{"formula": "amorphous Ga2O3", "case": "O atom (neighbours Ga at 1.87 Å (which has 4 O), Ga at 1.91 Å (4 O), Ga at 1.94 Å (4 O); 2.06 Å from the defect) at an O vacancy (charge +2; the missing O was bonded to 3 Ga; nearest metals Ga at 1.9 Å, Ga at 2.0 Å, Ga at 2.1 Å, Ga at 2.7 Å and Ga at 2.9 Å), 1 eV broadening, energy scale calibrated to ZnO's measured peak", "xc": "r2SCAN with half a core hole", "remark": "not checked against measurements; a learned potential made the glass", "maximum cross-section σ_max of the 1st of 3 O K-edge absorption peaks [Mb]": 1.21, "O K-edge absorption cross section at the 2nd of 3 peaks [Mb]": 1.00, "absolute height of the 3rd of 3 oxygen K-edge absorption peaks [Mb]": 0.46}
{"formula": "amorphous InGaZnO4 of low density (4.75 g/cm³)", "case": "O atom (neighbours Ga at 1.87 Å (which has 4 O), In at 2.09 Å (5 O), In at 2.21 Å (5 O), In at 2.54 Å (4 O); 2.4 Å from the defect) at an O vacancy (charge 0; the missing O was bonded to 2 In and 1 Ga; nearest metals Ga at 1.9 Å, In at 1.9 Å, In at 2.4 Å, Zn at 3.3 Å and Zn at 3.4 Å), 1 eV broadening, energy scale calibrated to ZnO's measured peak", "xc": "LAK with a full core hole on r2SCAN geometries", "remark": "not checked against measurements; a learned potential made the glass; the structure isn't a minimum in HSE06", "maximum cross-section σ_max of the 1st of 2 O K-edge absorption peaks [Mb]": 1.05, "O K-edge absorption cross section at the 2nd of 2 peaks [Mb]": 0.67}
{"formula": "amorphous In-Ga-Zn oxide (In:Ga:Zn = 3:1:2)", "case": "O atom (neighbours Zn at 1.97 Å (which has 3 O), Zn at 2.00 Å (4 O), Zn at 2.09 Å (4 O), In at 2.10 Å (5 O); 2.43 Å from the defect) at an O vacancy (charge 0; the missing O was bonded to 2 In and 2 Zn; nearest metals Zn at 1.7 Å, In at 2.0 Å, Zn at 2.3 Å, In at 2.5 Å and In at 3.2 Å), 1 eV broadening, energy scale calibrated to ZnO's measured peak", "xc": "r2SCAN with half a core hole", "remark": "not checked against measurements; a learned potential made the glass; it may ionize in a larger cell", "maximum cross-section σ_max of the 1st of 3 O K-edge absorption peaks [Mb]": 0.98, "O K-edge absorption cross section at the 2nd of 3 peaks [Mb]": 0.69, "absolute height of the 3rd of 3 oxygen K-edge absorption peaks [Mb]": 0.59}
{"formula": "amorphous In-Zn-O with In:Zn = 1:3", "case": "mean spectrum of 32 random O atoms, defect-free, 1 eV broadening, energy scale calibrated to ZnO's measured peak", "xc": "r2SCAN with a full core hole", "remark": "not checked against measurements; a learned potential made the glass", "σ_abs at the only O K-edge peak [Mb]": 0.94}
{"formula": "amorphous multicomponent oxide with In, Ga and Zn cations in a mole ratio of 1:3:2", "case": "O atom (neighbours Ga at 1.88 Å (which has 4 O), Ga at 1.91 Å (4 O), Ga at 2.10 Å (5 O), Zn at 2.13 Å (5 O)), defect-free, quenched sample 4, 1 eV broadening, energy scale calibrated to ZnO's measured peak", "xc": "LAK with a full core hole on r2SCAN geometries", "remark": "not checked against measurements; a learned potential made the glass", "maximum cross-section σ_max of the 1st of 2 O K-edge absorption peaks [Mb]": 1.15, "O K-edge absorption cross section at the 2nd of 2 peaks [Mb]": 1.08}
{"formula": "amorphous multicomponent oxide with In, Ga and Zn cations in a mole ratio of 1:2:1", "case": "mean spectrum of 8 random O atoms, defect-free, quenched sample 1, 1 eV broadening, energy scale calibrated to ZnO's measured peak", "xc": "r2SCAN with half a core hole", "remark": "not checked against measurements; a learned potential made the glass", "σ_abs at the only O K-edge peak [Mb]": 1.06}
{"formula": "amorphous In-Ga oxide (In:Ga = 3:1)", "case": "O atom (neighbours Ga at 1.85 Å (which has 4 O), In at 2.19 Å (5 O), In at 2.21 Å (6 O), In at 2.34 Å (5 O)), defect-free, quenched sample 3, 1 eV broadening, energy scale calibrated to ZnO's measured peak", "xc": "r2SCAN with half a core hole", "remark": "not checked against measurements; a learned potential made the glass", "maximum cross-section σ_max of the 1st of 4 O K-edge absorption peaks [Mb]": 0.97, "O K-edge absorption cross section at the 2nd of 4 peaks [Mb]": 0.91, "absolute height of the 3rd of 4 oxygen K-edge absorption peaks [Mb]": 1.05, "oxygen K-edge X-ray absorption cross section at peak 4 of 4 [Mb]": 0.86}
{"formula": "amorphous multicomponent oxide with In, Ga and Zn cations in a mole ratio of 4:2:3", "case": "O atom (neighbours Ga at 1.84 Å (which has 4 O), Zn at 1.87 Å (4 O), In at 2.09 Å (6 O)), defect-free, quenched sample 2, 1 eV broadening, energy scale calibrated to ZnO's measured peak", "xc": "r2SCAN with a full core hole", "remark": "not checked against measurements; a learned potential made the glass", "maximum cross-section σ_max of the 1st of 2 O K-edge absorption peaks [Mb]": 0.96, "O K-edge absorption cross section at the 2nd of 2 peaks [Mb]": 0.95}